Computed values

Sr2MgSn2 [C2/m] / DFT (r2SCAN) / Sr-4d N(EF) per eV per Sr atom: 0.11 / Sn-5s N(EF) per eV per Sn atom: 0.014 / Sn-5p N(EF) per eV per Sn atom: 0.079
CuHgCr4S8 [F-43m] / DFT (r2SCAN) / Cu-3d N(EF) per eV per Cu atom: 0.75 / Hg-5d N(EF) per eV per Hg atom: 0.058 / Cr-3d N(EF) per eV per Cr atom: 0.32 / S-3p N(EF) per eV per S atom: 0.39